DFT results

formula & space group & system & theory & remark & result & observed \\
\hline
(10$\bar{1}$0)-oriented intermetallic MgFe$_2$ surface & P6$_3$/mmc & thickness t = 8.3 Å & WC & doubtful: it includes the strain energy of another functional's geometry & specific surface energy 1.72 J/m^2 & - \\
intermetallic Sr$_2$IrPt$_3$Al$_4$ & P$\bar{4}$m2 & neutral vacancy on the strontium sublattice, 30-atom simulation cell, with respect to the elemental phases & DFT-HSE06 & doubtful: it includes the strain energy of another functional's geometry & formation energy E$_f$ 3.19 eV & - \\
TaWMo2Se8 & Cm & - & HISS & - & DOS near E$_F$ (about ±0.4 eV) 0.211 states/eV per atom & - \\
intermetallic Mn$_2$Hg$_5$ & - & (100) thin film, thickness: approx. 10 Å & DFT-PBEsol & - & total magnetic moment per atom 1.11 μ_B/atom & - \\
Pt3TeS5 & Cm & sheet, 1 layer & r²SCAN+D3(BJ) & doubtful & electron affinity χ 4.22 eV & - \\
CsYSnCl6 & P312 & - & DFT-PBEsol & - & E$_{form}$ -1.90 eV atom⁻¹ & - \\
(100)-oriented intermetallic Sc$_2$Cu$_2$In surface & P4/mbm & thickness t = 10.7 Å & DFT (LDA) & - & work function φ 3.68 eV & - \\
silver sulfide (AgS$_2$) & Fmmm & freestanding sheet, 3 layers thick & r²SCAN+rVV10 & - & DOS near E$_F$ (about ±0.2 eV) 0.107 states/eV per atom & - \\
intermetallic NiFe & P2/m & - & DFT-PBEsol & - & DOS near E$_F$ (about ±0.4 eV) 1.040 states/eV per atom; electron spin polarization in an energy window around E$_F$ -37.71 %; largest local spin magnetic moment μ$_{spin}$ 2.564 Bohr magnetons & Fe0.5Ni0.5 (alloy, Fm-3m): ordered moment 2.6 μB (for Fe, neutron diffraction and magnetometry) \\
ordered GeHf$_{0.5}$Ti$_{0.5}$O$_3$ & R3m & - & TM & doubtful: it includes the strain energy of another functional's geometry & E$_{form}$ -2.43 eV atom⁻¹ & - \\
intermetallic ScTaGa & P4/nmm & substitutional tin on the gallium site, 1 out of 8 & DFT-PBEsol & - & ΔE$_{sub}$ -0.02 eV & - \\
Ca$_2$LaYAl$_4$Si$_4$ & C2/m & - & DFT-HSE06 & - & volume 21.9 A^3/atom & - \\
(11$\bar{2}$0)-oriented VW$_2$CN$_2$ surface & P$\bar{6}$m2 & thickness t = 4.3 Å & DFT-PBEsol & - & work function φ 4.37 eV & - \\
(010)-oriented intermetallic PtAu$_4$Ag surface & Cmc2$_1$ & thickness t = 7.4 Å & DFT-r2SCAN & doubtful: the cells may differ in a second way, such as a distortion that only some of them made, so their differences needn't come from the stated change & film thickness t from the outermost nuclear positions 5.762 Å & - \\
YScAs & P4/nmm & - & DFT-PBEsol & - & volume 21.5 A^3/atom & - \\
intermetallic Ru$_2$Rh$_3$Pt$_4$ & C2/m & - & DFT-HSE06 & - & calculated bandgap energy 0.00 eV & - \\
Cs2LaAgI6 & - & (10-10) film, about 7 Å thick, with Cl for the outermost I & DFT-HSE06 & - & calculated min. direct gap 3.815 eV & - \\
SnGeS$_3$ & P2$_1$/c & freestanding sheet, 1 ML & DFT-r2SCAN & - & m$_h$* (harmonic average over directions) 1.634 m₀ & - \\
Ag$_2$HgSiSe$_4$ & Pmn2$_1$ & - & DFT-PBEsol & - & E$_{form}$ -0.24 eV atom⁻¹ & - \\
In$_4$SbSe$_3$ & I4/mmm & neutral vacancy on the selenium sublattice (site 1 of 2), supercell of 32 atoms & WC & - & DOS near E$_F$ (about ±0.4 eV) 0.312 states/eV per atom & - \\
Cs$_6$K$_4$AgAuBi$_4$ & C2/m & - & DFT-PBEsol & - & conduction-band effective mass 0.12 m₀ & - \\
IrCoNi2Al4 & R-3m & - & DFT (LDA) & - & DOS near E$_F$ (about ±0.4 eV) 0.561 states/eV per atom; largest local spin magnetic moment μ$_{spin}$ 0.000 Bohr magnetons & - \\
Ca3Cu8Ga3 & P-1 & neutral Cu vacancy (next to 3 Ca, 3 Cu and 4 Ga), 28-atom cell & DFT-r2SCAN & - & mean outward relaxation of the nearest neighbours around the defect -0.014 Å; maximum atomic displacement in the host lattice 0.210 Å & - \\
magnesium silver titanium selenide (MgAg$_2$TiSe$_4$) & I$\bar{4}$ & neutral vacancy on the selenium sublattice, supercell of 32 atoms & DFT-PBEsol & - & calculated largest gap near E$_F$ 1.087 eV; calculated occupied-unoccupied gap 1.087 eV & - \\